LaCu$_{2}$ [P6/mmm] (r2SCAN structure) was studied in HSE06 hybrid DFT, where its G/A (ballistic) across (0001) equals 0.488 ×10¹⁵ S/m², its G/A (ballistic) across (10-10) equals 0.686 ×10¹⁵ S/m², its G/A (ballistic) across (11-20) equals 0.710 ×10¹⁵ S/m² and its G/A (ballistic) across (10-11) equals 0.638 ×10¹⁵ S/m².
Within DFT (PBEsol), Y2ReC2 [Pnma] (r2SCAN structure, axes b < a < c) is found to have a G/A (ballistic) across (111) of 0.285 ×10¹⁵ S/m².
ZrPdSi [Pnma] (r2SCAN structure, axes b < a < c) was studied in r2SCAN meta-GGA, where its G/A (ballistic) across (111) equals 0.0552 ×10¹⁵ S/m².
Within HSE06 hybrid DFT, C16 Zr2Ni [I4/mcm] (r2SCAN structure) is found to have a G/A (ballistic) across (001) of 0.408 ×10¹⁵ S/m², a G/A (ballistic) across (100) of 0.482 ×10¹⁵ S/m², a G/A (ballistic) across (110) of 0.480 ×10¹⁵ S/m², a G/A (ballistic) across (101) of 0.452 ×10¹⁵ S/m² and a G/A (ballistic) across (111) of 0.471 ×10¹⁵ S/m².
Within HSE06 hybrid DFT, Ni2ScAl [Fm-3m] (r2SCAN structure) is found to have a G/A (ballistic) across (001) of 0.730 ×10¹⁵ S/m², a G/A (ballistic) across (110) of 0.858 ×10¹⁵ S/m² and a G/A (ballistic) across (111) of 0.940 ×10¹⁵ S/m².
Heusler LuNi$_{2}$Sn [Fm-3m] (r2SCAN structure) was studied in LAK, where its G/A (ballistic) across (001) equals 0.489 ×10¹⁵ S/m², its G/A (ballistic) across (110) equals 0.546 ×10¹⁵ S/m² and its G/A (ballistic) across (111) equals 0.574 ×10¹⁵ S/m².
Within r2SCAN meta-GGA, C15 TaV$_{2}$ [Fd-3m] (r2SCAN structure) is found to have a G/A (ballistic) across (001) of 0.774 ×10¹⁵ S/m², a G/A (ballistic) across (110) of 0.796 ×10¹⁵ S/m² and a G/A (ballistic) across (111) of 0.789 ×10¹⁵ S/m².
LaNi$_{4}$Si [Cmmm] (r2SCAN structure, axes c < a < b) was studied in HSE06 hybrid DFT, where its G/A (ballistic) across (001) equals 0.562 ×10¹⁵ S/m², its G/A (ballistic) across (100) equals 0.442 ×10¹⁵ S/m², its G/A (ballistic) across (010) equals 0.600 ×10¹⁵ S/m², its G/A (ballistic) across (110) equals 0.503 ×10¹⁵ S/m², its G/A (ballistic) across (101) equals 0.521 ×10¹⁵ S/m² and its G/A (ballistic) across (011) equals 0.600 ×10¹⁵ S/m².
Sc$_{3}$OsC$_{4}$ [Immm] (r2SCAN structure, axes a < b < c) was studied in r2SCAN meta-GGA, where its G/A (ballistic) across (001) equals 0.172 ×10¹⁵ S/m², its G/A (ballistic) across (100) equals 0.301 ×10¹⁵ S/m², its G/A (ballistic) across (010) equals 0.658 ×10¹⁵ S/m², its G/A (ballistic) across (110) equals 0.463 ×10¹⁵ S/m², its G/A (ballistic) across (101) equals 0.297 ×10¹⁵ S/m² and its G/A (ballistic) across (011) equals 0.623 ×10¹⁵ S/m².
Within LAK, TaNiB [Cmcm] (r2SCAN structure, axes c < a < b) is found to have a G/A (ballistic) across (111) of 0.515 ×10¹⁵ S/m².
Within r2SCAN meta-GGA, θ-CuAl$_{2}$ (remark: not checked against measurements) is found to have a G/A (ballistic) across (001) of 1.10 ×10¹⁵ S/m², a G/A (ballistic) across (100) of 0.932 ×10¹⁵ S/m², a G/A (ballistic) across (110) of 0.895 ×10¹⁵ S/m², a G/A (ballistic) across (101) of 0.978 ×10¹⁵ S/m², a G/A (ballistic) across (111) of 0.971 ×10¹⁵ S/m² and an orientation-averaged ballistic conductance per unit area of 0.960 ×10¹⁵ S/m².
Within r2SCAN meta-GGA, PtGe$_{2}$ [Pnnm] (r2SCAN structure, axes c < a < b) is found to have a G/A (ballistic) across (001) of 0.413 ×10¹⁵ S/m², a G/A (ballistic) across (100) of 0.379 ×10¹⁵ S/m², a G/A (ballistic) across (010) of 0.496 ×10¹⁵ S/m², a G/A (ballistic) across (110) of 0.459 ×10¹⁵ S/m², a G/A (ballistic) across (101) of 0.410 ×10¹⁵ S/m² and a G/A (ballistic) across (011) of 0.432 ×10¹⁵ S/m².
RhGe$_{4}$ [P3$_{1}$21] (r2SCAN structure) was studied in r2SCAN + spin-orbit coupling, where its G/A (ballistic) across (0001) equals 0.300 ×10¹⁵ S/m², its G/A (ballistic) across (10-10) equals 0.182 ×10¹⁵ S/m², its G/A (ballistic) across (11-20) equals 0.180 ×10¹⁵ S/m² and its G/A (ballistic) across (10-11) equals 0.230 ×10¹⁵ S/m².
TaNi$_{2}$TeSe [Pnma] (r2SCAN structure, axes b < a < c) was studied in HSE06 hybrid DFT (remark: without dispersion, so weakly bound layers or chains may lie too far apart), where its G/A (ballistic) across (001) equals 0.0399 ×10¹⁵ S/m², its G/A (ballistic) across (100) equals 0.456 ×10¹⁵ S/m², its G/A (ballistic) across (010) equals 0.428 ×10¹⁵ S/m², its G/A (ballistic) across (110) equals 0.430 ×10¹⁵ S/m², its G/A (ballistic) across (101) equals 0.427 ×10¹⁵ S/m² and its G/A (ballistic) across (011) equals 0.419 ×10¹⁵ S/m².
Within HSE06 hybrid DFT, CsCl-type LuHg [Pm-3m] (r2SCAN structure) is found to have a G/A (ballistic) across (001) of 0.541 ×10¹⁵ S/m², a G/A (ballistic) across (110) of 0.642 ×10¹⁵ S/m² and a G/A (ballistic) across (111) of 0.687 ×10¹⁵ S/m².
Within r2SCAN meta-GGA, SrHg2 [P6/mmm] (r2SCAN structure) (remark: the lattice has imaginary phonons at 295 K in one or more functionals) is found to have a G/A (ballistic) across (0001) of 0.380 ×10¹⁵ S/m², a G/A (ballistic) across (10-10) of 0.437 ×10¹⁵ S/m², a G/A (ballistic) across (11-20) of 0.425 ×10¹⁵ S/m² and a G/A (ballistic) across (10-11) of 0.466 ×10¹⁵ S/m².
Within HSE06 hybrid DFT, RbTe$_{2}$O$_{6}$ [Fd-3m] (r2SCAN structure) (remark: its Fermi surface is small, so slight doping could change this greatly) is found to have a G/A (ballistic) across (001) of 0.0429 ×10¹⁵ S/m², a G/A (ballistic) across (110) of 0.0473 ×10¹⁵ S/m² and a G/A (ballistic) across (111) of 0.0492 ×10¹⁵ S/m².
Within HSE06 hybrid DFT, LaNi$_{9}$Si$_{2}$ [I4$_{1}$/amd] (r2SCAN structure) is found to have a G/A (ballistic) across (001) of 0.475 ×10¹⁵ S/m², a G/A (ballistic) across (100) of 0.309 ×10¹⁵ S/m², a G/A (ballistic) across (110) of 0.321 ×10¹⁵ S/m², a G/A (ballistic) across (101) of 0.439 ×10¹⁵ S/m² and a G/A (ballistic) across (111) of 0.419 ×10¹⁵ S/m².
PdCd [P4/mmm] (r2SCAN structure) was studied in DFT (PBEsol), where its G/A (ballistic) across (001) equals 0.819 ×10¹⁵ S/m², its G/A (ballistic) across (100) equals 0.598 ×10¹⁵ S/m², its G/A (ballistic) across (110) equals 0.511 ×10¹⁵ S/m², its G/A (ballistic) across (101) equals 0.629 ×10¹⁵ S/m² and its G/A (ballistic) across (111) equals 0.606 ×10¹⁵ S/m².
V$_{2}$P [Pnma] (r2SCAN structure, axes b < a < c) was studied in DFT (PBEsol), where its G/A (ballistic) across (001) equals 0.592 ×10¹⁵ S/m², its G/A (ballistic) across (100) equals 0.710 ×10¹⁵ S/m², its G/A (ballistic) across (010) equals 0.589 ×10¹⁵ S/m², its G/A (ballistic) across (110) equals 0.620 ×10¹⁵ S/m², its G/A (ballistic) across (101) equals 0.664 ×10¹⁵ S/m² and its G/A (ballistic) across (011) equals 0.589 ×10¹⁵ S/m².
Within r2SCAN meta-GGA, NbPt3 [Pmmn] (r2SCAN structure, axes a < c < b) is found to have a G/A (ballistic) across (111) of 0.504 ×10¹⁵ S/m².
Within DFT (PBEsol), LuB2C [Pbam] (r2SCAN structure, axes c < a < b) is found to have a G/A (ballistic) across (001) of 0.515 ×10¹⁵ S/m², a G/A (ballistic) across (100) of 0.401 ×10¹⁵ S/m², a G/A (ballistic) across (010) of 0.290 ×10¹⁵ S/m², a G/A (ballistic) across (110) of 0.381 ×10¹⁵ S/m², a G/A (ballistic) across (101) of 0.489 ×10¹⁵ S/m² and a G/A (ballistic) across (011) of 0.472 ×10¹⁵ S/m².
LiMg$_{2}$Ga [Fm-3m] (r2SCAN structure) was studied in LAK, where its G/A (ballistic) across (001) equals 0.355 ×10¹⁵ S/m², its G/A (ballistic) across (110) equals 0.358 ×10¹⁵ S/m² and its G/A (ballistic) across (111) equals 0.356 ×10¹⁵ S/m².
Within HSE06 hybrid DFT, La$_{3}$Ga$_{4}$Cl [I4/mcm] (r2SCAN structure) is found to have a G/A (ballistic) across (001) of 0.229 ×10¹⁵ S/m², a G/A (ballistic) across (100) of 0.185 ×10¹⁵ S/m², a G/A (ballistic) across (110) of 0.177 ×10¹⁵ S/m², a G/A (ballistic) across (101) of 0.218 ×10¹⁵ S/m² and a G/A (ballistic) across (111) of 0.205 ×10¹⁵ S/m².